Relaxed structures from a DFT study of N on O's site near the interface of amorphous HfO2 on amorphous InGaZn4O7

They can include metastable forms and reference structures, such as a clean host or a free molecule. Learned potentials proposed many of the starting structures, and made any amorphous part.

A periodic cell (Ga11Hf40In11NO156Zn44, charge +2, net moment 1 μB), relaxed in HSE06:
263
Lattice="11 0 0 0 11 0 0 0 26.5684" pbc="T T T"
O 4.424 8.715 0.244
O 0.114 7.229 0.608
O 3.059 6.556 0.67
O 6.883 8.975 0.728
In 1.338 2.624 0.815
O 9.678 9.511 0.909
Zn 10.978 10.922 0.884
Zn 2.522 8.402 0.979
O 1.76 10.095 0.969
Zn 7.384 7.073 1.056
O 6.138 5.591 1.301
Zn 3.303 0.216 1.387
Zn 5.885 1.928 1.426
O 1.437 4.564 1.441
O 5.223 0.083 1.465
In 7.963 10.565 1.554
Zn 4.288 5.574 1.886
O 10.749 1.638 1.962
Zn 5.564 9.149 2.106
Zn 10.139 7.919 2.206
O 7.687 1.494 2.304
O 2.534 1.738 2.369
O 5.106 3.484 2.438
O 8.794 4.122 2.676
Zn 6.813 4.418 2.715
Ga 9.206 2.373 2.781
O 8.402 7.197 2.76
Zn 1.417 5.21 3.204
O 4.033 9.018 3.227
O 7.071 9.899 3.445
O 3.364 5.577 3.605
Zn 0.908 1.731 3.652
In 3.606 3.055 3.703
O 0.006 6.417 3.721
O 10.23 9.102 3.942
N 4.029 10.075 4.032
In 8.954 5.647 4.145
Zn 5.761 0.053 4.323
O 1.66 3.464 4.343
Zn 8.134 8.591 4.374
O 9.902 1.81 4.472
O 6.987 4.795 4.633
O 2.073 8.171 4.698
Zn 10.041 10.875 4.73
Ga 0.271 7.848 4.848
O 4.947 1.932 4.913
Ga 3.346 6.775 5.022
O 1.228 0.225 5.07
Ga 2.58 9.871 5.256
Zn 6.264 3.265 5.497
O 8.207 7.128 5.646
O 4.941 7.3 5.716
Zn 0.913 4.541 5.873
O 9.936 4.861 5.875
Zn 9.47 2.96 6.109
Zn 6.43 6.067 6.103
O 8.806 10.343 6.101
O 2.275 5.892 6.331
O 5.915 10.753 6.335
Ga 1.129 1.253 6.646
Zn 4.621 1.232 6.732
O 7.67 2.33 6.701
O 0.001 7.846 6.655
Ga 7.576 0.42 6.932
O 0.399 2.898 6.906
O 5.248 4.395 6.875
Zn 5.213 8.88 6.853
O 3.177 9.397 6.954
In 9.357 6.494 7.34
O 2.805 1.034 7.356
Zn 10.059 9.512 7.39
Zn 3.634 5.16 7.609
O 0.035 0.223 7.699
Zn 1.829 7.574 7.731
O 7.517 5.487 7.959
In 6.49 3.618 8.439
O 6.17 8.267 8.436
O 5.163 1.964 8.474
Ga 2.607 10.402 8.525
O 7.595 0.192 8.734
Zn 0.565 3.832 8.714
O 10.638 5.541 8.718
O 3.373 6.814 8.8
O 9.257 8.335 8.755
O 1.363 9.072 8.93
O 2.522 4.085 8.964
Zn 3.266 2.302 9.218
Ga 0.19 0.878 9.43
Zn 5.684 0.491 9.614
In 6.691 6.447 9.623
Zn 4.49 8.252 9.71
O 4.13 10.2 9.652
O 1.995 0.77 9.799
O 10.611 2.545 9.801
In 7.6 9.315 9.853
O 5.285 4.893 10.021
In 10.78 8.902 10.292
Zn 8.23 1.331 10.421
O 7.316 3.102 10.39
O 10.026 10.868 10.363
In 3.238 5.513 10.476
Ga 10.25 5.89 10.459
O 8.405 6.071 10.858
O 6.186 7.999 10.941
O 4.025 2.097 11.049
O 6.871 0.003 11.098
O 0.467 7.119 11.062
Zn 5.53 3.346 11.375
O 8.918 8.863 11.51
In 3.315 0.005 11.568
Zn 8.418 4.23 11.624
O 3.705 7.309 11.589
O 10.444 4.537 11.704
Zn 10.746 2.603 11.764
O 1.558 9.916 11.987
Zn 1.988 8.05 12.103
O 2.384 4.7 12.188
O 9.06 1.602 12.294
Zn 9.414 10.627 12.252
Zn 2.742 2.696 12.438
Zn 8.255 7.36 12.527
Ga 5.143 7.999 12.604
O 4.728 9.799 12.625
O 1.012 1.891 12.994
Zn 6.39 10.813 12.96
Zn 0.55 5.484 13.069
O 5.139 4.002 13.191
O 6.501 7.002 13.424
O 3.725 0.984 13.47
O 8.191 4.107 13.553
O 1.437 7.162 13.726
Zn 1.039 10.891 13.724
O 6.558 1.623 13.821
Zn 3.486 4.988 13.813
Ga 8.283 2.285 13.875
O 9.554 6.669 13.861
O 10.197 9.987 13.886
Zn 6.503 5.072 13.981
Zn 10.748 8.131 14.296
O 7.169 9.58 14.283
O 2.941 3.175 14.466
O 10.943 4.31 14.648
O 4.494 8.149 14.642
Zn 4.072 10.282 14.601
Hf 4.819 2.223 14.707
O 2.204 9.754 14.928
Hf 1.1 2.701 15.013
O 9.335 1.551 15.189
Hf 9.293 5.286 15.355
Hf 2.563 7.729 15.408
Hf 8.741 10.327 15.375
O 3.066 5.767 15.518
Hf 6.509 7.84 15.509
O 0.967 0.864 15.616
O 7.281 5.9 15.612
O 4.774 0.684 16.031
O 5.096 3.786 16.05
O 0.629 7.95 16.126
O 8.471 8.349 16.111
O 8.221 3.78 16.241
O 7.548 0.48 16.539
O 10.246 10.011 16.626
O 1.814 3.313 16.838
Hf 1.316 10.287 16.877
O 5.407 6.578 17.013
O 5.85 9.112 16.964
Hf 8.76 2.076 17.216
Hf 3.386 4.608 17.171
O 9.839 6.042 17.151
O 2.899 8.742 17.197
Hf 6.61 4.722 17.372
Hf 10.088 8.059 17.441
Hf 5.867 0.065 17.658
O 1.962 0.695 18.095
O 10.265 3.509 18.073
Hf 4.49 7.929 18.178
O 10.179 1.039 18.3
O 7.269 2.859 18.325
O 3.019 6.218 18.358
Hf 0.927 2.299 18.528
O 4.914 4.252 18.514
O 0.325 9.401 18.648
O 7.697 5.809 18.753
O 8.762 8.671 18.916
O 7.524 0.275 19
O 4.755 9.875 18.961
O 5.114 1.483 19.215
O 2.36 3.794 19.223
Hf 9.564 5.089 19.182
O 0.378 6.886 19.398
Hf 9.394 10.603 19.564
O 5.675 7.439 19.829
Hf 4.216 3.216 20.099
Hf 1.913 5.687 20.085
Hf 7.234 1.974 20.282
Hf 7.696 7.682 20.283
O 8.665 3.636 20.386
Hf 1.081 8.744 20.363
O 0.661 1.997 20.543
Hf 4.376 10.961 20.549
O 2.798 7.582 20.639
O 2.424 10.284 20.598
O 10.974 4.675 20.736
O 9.01 1.12 20.835
O 9.04 6.409 20.904
O 5.934 3.393 21.107
O 10.908 10.328 21.066
O 3.358 1.648 21.198
O 3.638 5.02 21.184
O 8.4 9.512 21.305
O 6.197 0.504 21.415
Hf 10.026 2.726 21.569
Hf 4.736 7.398 21.652
Hf 1.61 0.692 21.843
O 4.759 9.444 21.886
O 10.982 7.985 22.115
O 6.763 7.983 22.164
O 1.461 5.968 22.337
Hf 10.304 5.884 22.396
O 7.918 2.534 22.666
O 5.776 5.894 22.662
Hf 6.633 10.045 22.686
Hf 6.614 4.084 22.923
Hf 9.927 9.874 22.864
O 10.882 1.182 22.951
O 1.874 3.335 23.024
Hf 3.082 4.772 23.145
O 1.605 9.753 23.074
O 10.38 3.951 23.197
O 8.348 5.513 23.382
O 3.616 7.313 23.355
Hf 1.591 7.737 23.481
O 4.707 3.521 23.63
O 8.314 10.894 23.556
O 2.381 1.008 23.814
O 8.856 8.316 23.857
Hf 7.187 7.067 24.075
O 5.745 0.564 24.221
Hf 0.601 2.535 24.443
O 5.956 8.823 24.507
Hf 7.821 1.551 24.611
O 0.064 6.759 24.564
Hf 4.05 1.968 24.823
O 10.798 9.71 24.817
O 7.238 3.622 24.922
Zn 9.195 4.192 24.885
O 2.614 5.748 24.901
O 9.575 2.171 25.092
Hf 1.81 10.485 25.072
O 5.686 6.152 25.264
O 2.255 8.454 25.301
Hf 4.077 7.275 25.436
O 2.45 2.945 25.63
Hf 9.886 8.113 25.686
O 3.69 0.132 25.832
O 0.057 4.147 25.776
O 8.296 6.901 25.904
O 0.774 1.018 25.994
Hf 5.638 10.264 25.959
Zn 5.977 4.428 26.204
O 7.346 0.412 26.269
O 5.179 2.636 26.328
Hf 1.174 5.712 26.345

A periodic cell (Ga11Hf40In11NO156Zn44, charge +1), relaxed in HSE06:
263
Lattice="11 0 0 0 11 0 0 0 26.5684" pbc="T T T"
O 4.49 8.699 0.175
O 0.015 7.178 0.604
O 3.058 6.579 0.73
In 1.399 2.595 0.831
O 6.915 8.997 0.754
O 9.708 9.538 0.931
Zn 7.376 7.091 1.045
O 1.884 10.103 1.015
Zn 0.079 10.881 0.954
O 6.154 5.592 1.291
Zn 2.836 8.477 1.323
O 5.228 0.088 1.411
Zn 5.83 1.936 1.423
O 1.435 4.553 1.455
In 7.978 10.606 1.545
Zn 4.3 5.546 1.887
Zn 3.32 0.129 1.965
O 10.774 1.637 1.99
Zn 10.114 7.935 2.195
Zn 5.617 9.15 2.154
O 7.688 1.531 2.282
O 2.528 1.846 2.463
O 5.093 3.511 2.454
O 8.814 4.138 2.676
Zn 6.832 4.407 2.693
Ga 9.218 2.383 2.764
O 8.384 7.21 2.772
O 4 8.807 3.087
Zn 1.393 5.224 3.205
O 7.056 9.921 3.467
O 3.365 5.567 3.636
Zn 0.893 1.806 3.696
O 10.997 6.439 3.728
N 3.83 10.168 3.703
In 3.595 3.166 3.767
O 10.22 9.126 3.946
In 8.947 5.662 4.144
Zn 5.594 10.945 4.303
O 1.626 3.538 4.402
Zn 8.123 8.602 4.368
O 9.882 1.836 4.482
O 6.988 4.779 4.628
O 2.061 8.184 4.732
Zn 10.05 10.9 4.733
Ga 0.259 7.874 4.848
O 4.888 1.95 4.927
Ga 3.349 6.818 5.012
O 1.23 0.27 5.075
Ga 2.633 9.915 5.13
Zn 6.25 3.246 5.476
O 8.178 7.136 5.65
O 4.937 7.301 5.744
Zn 0.892 4.59 5.915
O 9.918 4.888 5.889
Zn 9.458 2.984 6.104
Zn 6.426 6.059 6.086
O 8.832 10.362 6.12
O 5.925 10.771 6.298
O 2.281 5.939 6.38
Ga 1.122 1.28 6.65
O 10.967 7.834 6.649
Zn 4.593 1.214 6.724
O 7.661 2.344 6.707
Zn 5.248 8.919 6.793
Ga 7.579 0.43 6.917
O 0.369 2.916 6.924
O 5.254 4.41 6.869
O 3.26 9.549 6.858
In 9.338 6.509 7.345
O 2.785 1.128 7.41
Zn 10.079 9.516 7.405
Zn 3.651 5.163 7.627
O 0.064 0.22 7.714
Zn 1.759 7.478 7.753
O 7.529 5.469 7.974
In 6.503 3.592 8.416
O 6.243 8.272 8.369
O 5.178 1.949 8.457
Ga 2.602 10.404 8.465
O 7.598 0.189 8.725
Zn 0.569 3.836 8.728
O 10.661 5.562 8.718
O 9.294 8.332 8.774
O 3.38 6.827 8.878
O 1.384 9.043 8.865
O 2.532 4.086 8.958
Zn 3.263 2.287 9.201
Ga 0.195 0.873 9.444
Zn 4.553 8.283 9.519
Zn 5.679 0.484 9.607
In 6.684 6.411 9.627
O 4.128 10.19 9.599
O 1.992 0.716 9.824
O 10.63 2.541 9.814
In 7.619 9.295 9.827
O 5.282 4.855 10.002
In 10.854 8.915 10.329
Zn 8.213 1.311 10.423
O 7.316 3.085 10.382
O 10.035 10.847 10.372
In 3.249 5.467 10.511
Ga 10.241 5.892 10.46
O 8.391 6.074 10.864
O 6.041 7.959 10.87
O 4.035 2.052 11.024
O 0.477 7.1 11.069
O 6.86 10.961 11.087
Zn 5.53 3.311 11.366
O 8.892 8.84 11.501
In 3.292 10.952 11.538
Zn 8.395 4.221 11.625
O 10.401 4.525 11.699
Zn 10.737 2.595 11.779
O 1.543 9.805 11.938
O 3.675 6.966 11.986
O 2.281 4.585 12.134
Zn 2.013 7.959 12.168
O 9.043 1.582 12.289
Zn 9.369 10.602 12.251
Zn 2.734 2.636 12.42
Zn 8.277 7.349 12.555
Ga 5.131 7.94 12.6
O 4.69 9.731 12.583
Zn 6.342 10.783 12.949
O 0.999 1.824 12.982
Zn 0.507 5.451 13.082
O 5.121 4.002 13.16
O 3.721 0.936 13.447
O 6.519 7.008 13.423
O 8.161 4.088 13.55
Zn 3.45 5.045 13.691
Zn 1.018 10.856 13.707
O 6.53 1.611 13.788
O 1.385 7.114 13.783
Ga 8.259 2.265 13.873
O 9.558 6.641 13.871
O 10.182 9.962 13.873
Zn 6.475 5.063 13.985
Zn 10.736 8.116 14.34
O 7.158 9.586 14.277
O 2.94 3.169 14.424
O 10.914 4.262 14.643
Zn 4.058 10.259 14.609
Hf 4.801 2.221 14.691
O 4.504 8.186 14.702
O 2.177 9.72 14.895
Hf 1.112 2.683 14.999
O 9.314 1.528 15.182
Hf 9.279 5.261 15.367
Hf 2.567 7.71 15.431
Hf 8.731 10.324 15.372
O 3.09 5.751 15.467
Hf 6.5 7.839 15.525
O 0.972 0.848 15.601
O 7.271 5.89 15.61
O 4.759 0.681 16.022
O 5.104 3.77 16.034
O 8.472 8.341 16.099
O 8.208 3.759 16.238
O 0.642 7.953 16.164
O 7.526 0.479 16.524
O 10.243 10.003 16.613
O 1.822 3.306 16.814
Hf 1.31 10.281 16.874
O 5.402 6.582 17.015
O 5.87 9.112 16.992
Hf 3.389 4.611 17.141
O 9.837 6.04 17.141
Hf 8.742 2.058 17.23
O 2.905 8.766 17.195
Hf 6.608 4.719 17.379
Hf 10.086 8.058 17.455
Hf 5.856 0.075 17.661
O 1.957 0.697 18.082
O 10.264 3.51 18.064
Hf 4.487 7.933 18.191
O 10.184 1.038 18.287
O 7.266 2.878 18.334
O 3.005 6.224 18.315
Hf 0.925 2.303 18.523
O 4.904 4.257 18.497
O 7.699 5.811 18.742
O 0.31 9.421 18.653
O 8.748 8.687 18.902
O 7.54 0.316 18.977
O 4.756 9.882 18.969
O 5.103 1.49 19.205
O 2.357 3.804 19.203
Hf 9.567 5.09 19.184
O 0.38 6.906 19.372
Hf 9.399 10.61 19.573
O 5.674 7.439 19.828
Hf 4.209 3.227 20.098
Hf 1.909 5.695 20.076
Hf 7.242 1.993 20.297
Hf 7.699 7.693 20.283
O 8.677 3.652 20.38
Hf 1.091 8.76 20.359
O 0.674 2.008 20.534
O 2.817 7.593 20.6
O 2.431 10.297 20.596
Hf 4.382 10.975 20.557
O 10.989 4.693 20.722
O 9.023 1.14 20.823
O 9.051 6.424 20.893
O 5.933 3.416 21.093
O 10.921 10.347 21.068
O 3.366 1.66 21.21
O 3.623 5.017 21.172
O 8.409 9.527 21.286
O 6.206 0.518 21.399
Hf 10.044 2.743 21.57
Hf 4.738 7.423 21.659
Hf 1.613 0.7 21.861
O 4.765 9.462 21.898
O 6.769 7.999 22.144
O 10.995 8.009 22.094
O 1.464 5.992 22.327
Hf 10.303 5.908 22.41
O 7.918 2.554 22.638
O 5.777 5.911 22.643
Hf 6.667 10.061 22.685
O 10.879 1.207 22.936
Hf 6.614 4.104 22.919
Hf 9.957 9.883 22.877
O 1.869 3.361 23.034
O 1.63 9.774 23.079
O 10.383 3.975 23.187
Hf 3.08 4.793 23.15
O 8.345 5.533 23.372
O 3.607 7.289 23.359
Hf 1.589 7.766 23.483
O 8.348 10.917 23.535
O 4.707 3.538 23.62
O 2.336 1.041 23.831
O 8.879 8.318 23.826
Hf 7.179 7.096 24.072
O 5.804 0.625 24.195
Hf 0.618 2.524 24.46
O 0.052 6.767 24.538
O 6.068 8.897 24.466
Hf 7.83 1.562 24.602
Hf 4.066 1.962 24.817
O 10.815 9.706 24.81
O 7.254 3.638 24.909
Zn 9.215 4.2 24.876
O 2.598 5.716 24.937
O 9.595 2.184 25.079
Hf 1.877 10.479 25.131
O 5.67 6.182 25.245
O 2.239 8.434 25.299
Hf 4.01 7.249 25.477
O 2.465 2.93 25.642
O 3.754 0.091 25.699
Hf 9.89 8.121 25.673
O 0.07 4.161 25.77
O 8.276 6.934 25.888
O 0.795 0.997 26.029
Hf 5.653 10.283 25.955
Zn 5.984 4.454 26.177
O 7.38 0.427 26.252
O 5.181 2.669 26.318
Hf 1.157 5.723 26.381

A periodic cell (Ga11Hf40In11NO156Zn44, charge +1), relaxed in HSE06:
263
Lattice="11 0 0 0 11 0 0 0 26.5684" pbc="T T T"
O 4.376 8.688 0.188
O 0.133 7.235 0.59
O 3.038 6.521 0.658
O 6.838 8.944 0.837
In 1.482 2.513 0.876
Zn 2.358 8.35 0.907
O 9.66 9.519 0.865
Zn 0.037 10.876 0.965
Zn 7.386 7.052 1.057
O 1.804 10.078 1.248
O 6.135 5.574 1.295
O 5.22 0.027 1.424
Zn 5.758 1.914 1.449
O 1.413 4.505 1.438
In 7.897 10.587 1.533
Zn 4.282 5.552 1.896
Zn 5.302 8.949 1.935
O 10.791 1.638 1.964
O 7.681 1.592 2.132
Zn 10.154 7.96 2.2
Zn 3.322 10.96 2.16
O 2.564 1.746 2.497
O 5.063 3.504 2.466
O 8.817 4.17 2.619
Ga 9.215 2.413 2.677
Zn 6.818 4.392 2.709
O 8.411 7.183 2.745
Zn 1.425 5.238 3.19
O 4.401 8.693 3.523
O 3.37 5.641 3.611
Zn 0.85 1.729 3.732
O 0.035 6.487 3.702
O 7.551 10.229 3.667
In 3.593 3.093 3.8
O 10.212 9.146 3.909
N 4.079 10.112 3.865
In 9.008 5.633 4.134
Zn 8.133 8.485 4.274
Zn 5.81 10.931 4.346
O 9.811 1.82 4.407
O 1.631 3.538 4.359
Zn 9.398 10.889 4.492
O 7.032 4.778 4.622
O 2.098 8.278 4.7
Ga 0.299 7.954 4.818
Ga 3.431 6.942 4.938
O 4.947 1.96 4.953
O 1.48 0.376 5.076
Ga 2.735 9.97 5.179
Zn 6.285 3.265 5.502
O 8.215 7.119 5.627
Zn 0.959 4.616 5.901
O 9.975 4.884 5.872
O 4.953 7.249 5.899
Zn 9.51 2.968 6.075
Zn 6.476 6.043 6.115
O 2.325 6.001 6.332
O 8.916 10.497 6.285
O 5.989 10.78 6.362
O 0.014 7.867 6.624
Zn 4.65 1.227 6.75
Ga 1.21 1.279 6.655
O 7.705 2.39 6.747
Zn 5.298 8.927 6.823
O 0.414 2.903 6.892
O 5.297 4.403 6.886
O 3.27 9.499 6.922
Ga 7.606 0.491 7.025
In 9.396 6.536 7.334
Zn 10.171 9.546 7.396
O 2.864 1.139 7.476
Zn 3.696 5.232 7.569
Zn 1.884 7.568 7.672
O 0.27 0.165 7.769
O 7.564 5.505 7.97
In 6.55 3.615 8.433
O 6.311 8.313 8.407
O 5.247 1.963 8.483
Ga 2.609 10.423 8.505
Zn 0.607 3.835 8.698
O 10.651 5.534 8.719
O 7.63 0.242 8.819
O 9.35 8.35 8.77
O 2.57 4.105 8.916
O 3.451 6.843 8.884
O 1.469 9.001 8.937
Zn 3.316 2.312 9.202
Ga 0.247 0.874 9.478
Zn 4.587 8.317 9.513
In 6.706 6.435 9.625
O 4.156 10.209 9.63
Zn 5.683 0.516 9.684
O 10.674 2.546 9.805
In 7.664 9.318 9.835
O 2.035 0.731 9.893
O 5.316 4.872 10.014
In 10.886 8.895 10.322
O 7.343 3.114 10.412
O 10.088 10.835 10.389
Zn 8.21 1.336 10.466
In 3.269 5.467 10.48
Ga 10.25 5.881 10.454
O 8.403 6.091 10.872
O 6.027 7.951 10.891
O 4.08 2.066 11.031
O 0.481 7.079 11.097
O 6.877 10.956 11.142
Zn 5.552 3.34 11.37
O 8.905 8.839 11.508
Zn 8.401 4.248 11.649
In 3.295 10.946 11.554
O 10.396 4.525 11.71
Zn 10.758 2.605 11.768
O 1.559 9.781 11.969
O 2.273 4.571 12.091
O 3.682 6.883 12.089
Zn 2.029 7.935 12.176
Zn 9.388 10.603 12.245
O 9.068 1.59 12.299
Zn 2.751 2.644 12.403
Zn 8.275 7.353 12.554
Ga 5.135 7.926 12.598
O 4.676 9.713 12.612
O 1.013 1.823 12.979
Zn 6.332 10.773 12.977
Zn 0.517 5.452 13.069
O 5.13 4.007 13.17
O 6.52 7.015 13.444
O 3.723 0.94 13.452
O 8.167 4.097 13.576
Zn 3.462 5.106 13.621
Zn 1.02 10.853 13.704
O 6.535 1.614 13.798
O 1.373 7.113 13.796
Ga 8.262 2.268 13.868
O 9.541 6.649 13.885
O 10.176 9.969 13.885
Zn 6.473 5.07 14.002
Zn 10.728 8.12 14.333
O 7.14 9.585 14.309
O 2.948 3.195 14.413
O 10.919 4.266 14.646
Zn 4.054 10.259 14.621
Hf 4.8 2.234 14.679
O 4.496 8.194 14.746
O 2.171 9.727 14.912
Hf 1.124 2.688 14.978
O 9.298 1.531 15.191
Hf 9.277 5.26 15.363
O 3.098 5.757 15.44
Hf 2.558 7.712 15.434
Hf 8.723 10.331 15.377
Hf 6.493 7.843 15.533
O 0.963 0.861 15.607
O 7.267 5.896 15.628
O 4.755 0.691 16.023
O 5.112 3.775 16.034
O 8.465 8.348 16.112
O 0.627 7.966 16.168
O 8.198 3.77 16.253
O 7.519 0.479 16.54
O 10.225 10.017 16.632
O 1.824 3.309 16.809
Hf 1.293 10.283 16.869
O 5.386 6.574 17.028
O 5.864 9.107 17.013
Hf 3.388 4.614 17.096
O 9.824 6.038 17.149
Hf 8.728 2.067 17.226
O 2.884 8.765 17.209
Hf 6.595 4.725 17.38
Hf 10.07 8.058 17.453
Hf 5.842 0.072 17.657
O 1.941 0.696 18.086
O 10.253 3.515 18.066
Hf 4.466 7.935 18.19
O 10.159 1.046 18.298
O 7.249 2.874 18.34
O 2.972 6.211 18.29
Hf 0.914 2.307 18.507
O 4.882 4.26 18.49
O 0.294 9.416 18.659
O 7.683 5.823 18.761
O 8.735 8.679 18.914
O 7.512 0.301 18.994
O 4.733 9.883 18.968
O 5.088 1.49 19.208
O 2.329 3.791 19.214
Hf 9.553 5.091 19.181
O 0.35 6.898 19.377
Hf 9.376 10.609 19.559
O 5.649 7.432 19.831
Hf 1.894 5.693 20.042
Hf 4.188 3.224 20.075
Hf 7.216 1.985 20.299
Hf 7.672 7.674 20.273
O 8.655 3.642 20.381
Hf 1.07 8.754 20.357
O 0.642 2.004 20.526
Hf 4.354 10.974 20.548
O 2.803 7.588 20.568
O 2.403 10.298 20.575
O 10.966 4.685 20.724
O 8.994 1.123 20.837
O 9.027 6.416 20.904
O 5.904 3.414 21.091
O 10.895 10.34 21.063
O 3.333 1.662 21.192
O 3.596 5.021 21.162
O 8.373 9.514 21.294
O 6.176 0.508 21.407
Hf 10.017 2.732 21.56
Hf 4.703 7.411 21.652
Hf 1.584 0.703 21.827
O 4.734 9.452 21.885
O 10.961 8.013 22.106
O 6.738 7.981 22.151
O 1.435 6.004 22.315
Hf 10.283 5.887 22.399
O 7.868 2.541 22.645
O 5.723 5.904 22.661
Hf 6.615 10.041 22.679
Hf 9.889 9.889 22.844
O 10.854 1.182 22.941
Hf 6.569 4.094 22.919
O 1.803 3.364 23.031
O 1.675 9.758 23.048
Hf 3.032 4.776 23.122
O 10.327 3.958 23.179
O 8.299 5.521 23.373
O 3.567 7.321 23.356
Hf 1.536 7.756 23.494
O 8.288 10.913 23.526
O 4.659 3.525 23.616
O 2.329 1.059 23.789
O 8.82 8.334 23.85
Hf 7.159 7.083 24.075
O 5.73 0.609 24.198
Hf 0.56 2.521 24.471
O 0.01 6.749 24.536
O 5.972 8.854 24.489
Hf 7.783 1.547 24.601
O 10.816 9.67 24.743
Hf 4.032 1.958 24.815
O 7.205 3.619 24.914
Zn 9.155 4.192 24.866
O 2.559 5.729 24.891
Hf 1.838 10.504 25.025
O 9.548 2.155 25.08
O 5.659 6.155 25.263
O 2.199 8.454 25.328
Hf 4.019 7.225 25.43
O 2.411 2.94 25.637
O 3.681 0.084 25.709
O 10.993 4.159 25.735
Hf 9.87 8.127 25.67
O 8.275 6.919 25.896
Hf 5.579 10.283 25.945
O 0.782 0.961 26.01
O 7.333 0.345 26.206
Zn 5.963 4.422 26.21
O 5.133 2.642 26.327
Hf 1.136 5.649 26.355
